First-principles data

MS2 gives intermetallic V2Fe (P-3m1) a density of states within about 0.2 eV of the Fermi level of 0.406 states/eV per atom.